gaseous AlMe2(CH2Ph), name: (benzyl)dimethylaluminium | B2GP-PLYP-D3(BJ)//ωB97X-D3(BJ) | vertical ionization energy 8.13 eV | adiabatic ionization energy 7.62 eV
gaseous MoF5(NH2), name: amidopentafluoromolybdenum | PBE0-D3(BJ)//ωB97X-D3(BJ) (remark: not checked against measurements) | vertical ionization energy 11.56 eV | adiabatic ionization energy 10.23 eV | vertical electron affinity 2.75 eV | adiabatic electron affinity 3.50 eV | anion vertical detachment energy 3.94 eV
gaseous c-C5F8, name: octafluorocyclopentene | PBE0-D3(BJ)//ωB97X-D3(BJ) | vertical ionization energy 11.40 eV | adiabatic ionization energy 10.85 eV
gaseous Ru(C2Me2)(CO)4, name: (2-butyne)tetracarbonylruthenium | ωB97M-V//ωB97X-D3(BJ) (remark: not checked against measurements) | vertical ionization energy 7.98 eV | adiabatic ionization energy 6.99 eV | adiabatic electron affinity (the anion is in loosely held pieces) 0.71 eV | anion vertical detachment energy (the anion is in loosely held pieces) 2.35 eV
gaseous IrBr(CO), name: bromo(carbonyl)iridium | r²SCAN-D4//ωB97X-D3(BJ) (remark: not checked against measurements) | vertical ionization energy 9.31 eV | adiabatic ionization energy 8.91 eV | vertical electron affinity 3.11 eV | adiabatic electron affinity 3.30 eV | anion vertical detachment energy 3.36 eV
gaseous Te(NMe2)2, name: bis(dimethylamido)tellurium | r²SCAN-D4//ωB97X-D3(BJ) (remark: not checked against measurements; an electronic state is unsure) | vertical ionization energy 7.45 eV
gaseous AlH(NH2)2, name: diamidohydridoaluminium | PBE0-D3(BJ)//ωB97X-D3(BJ) | vertical ionization energy 9.09 eV
gaseous MoCl3(OEt), name: trichloro(ethoxo)molybdenum | ωB97M-V//ωB97X-D3(BJ) (remark: not checked against measurements) | vertical ionization energy 8.48 eV | adiabatic ionization energy 8.08 eV | vertical electron affinity 1.47 eV | adiabatic electron affinity 2.49 eV | anion vertical detachment energy 3.34 eV
gaseous LaCl3(NCMe), name: (acetonitrile)trichlorolanthanum | ωB97M-V//ωB97X-D3(BJ) (remark: not checked against measurements) | vertical ionization energy 10.51 eV | adiabatic ionization energy 9.37 eV | vertical electron affinity 0.26 eV | adiabatic electron affinity 1.26 eV | anion vertical detachment energy 2.82 eV
gaseous IrO2(OH), name: hydroxodioxoiridium | PBE0-D3(BJ)//ωB97X-D3(BJ) (remark: not checked against measurements; the double hybrid and the other functionals disagree) | vertical ionization energy 10.63 eV | adiabatic ionization energy 10.22 eV
gaseous AlH(OiPr), name: hydrido(isopropoxo)aluminium | CCSD(T)//ωB97X-D3(BJ) (remark: not checked against measurements) | vertical ionization energy 7.58 eV | adiabatic ionization energy 6.66 eV | vertical electron affinity 0.87 eV | adiabatic electron affinity 1.24 eV | anion vertical detachment energy 1.57 eV
gaseous Mg(CF3)Cl, name: chloro(trifluoromethyl)magnesium | r²SCAN-D4//ωB97X-D3(BJ) (remark: not checked against measurements) | vertical ionization energy 10.39 eV | adiabatic ionization energy 9.67 eV | vertical electron affinity 0.50 eV | adiabatic electron affinity 1.33 eV | anion vertical detachment energy 2.01 eV
gaseous ReOF2, name: difluorooxorhenium | B2GP-PLYP-D3(BJ)//ωB97X-D3(BJ) (remark: not checked against measurements; spin-contaminated) | vertical ionization energy 9.83 eV
gaseous ZrH2Cl2, name: dichlorodihydridozirconium | PBE0-D3(BJ)//ωB97X-D3(BJ) (remark: not checked against measurements) | vertical ionization energy 10.92 eV | adiabatic ionization energy (the cation is rearranged) 8.31 eV | vertical electron affinity 1.08 eV | adiabatic electron affinity 1.39 eV | anion vertical detachment energy 1.66 eV
gaseous WH2F, name: fluorodihydridotungsten | r²SCAN-D4//ωB97X-D3(BJ) (remark: not checked against measurements) | vertical ionization energy 8.74 eV | adiabatic ionization energy 8.51 eV | vertical electron affinity 0.63 eV | adiabatic electron affinity 1.01 eV | anion vertical detachment energy 1.78 eV
gaseous GeCl3(NEt2), name: trichloro(diethylamino)germane | PBE0-D3(BJ)//ωB97X-D3(BJ) (remark: not checked against measurements) | vertical ionization energy 8.72 eV | adiabatic electron affinity 1.42 eV | anion vertical detachment energy 3.07 eV